K2PdAs2S5 [#63]
functional: HSE06
calculated energy band gap: 1.9 eV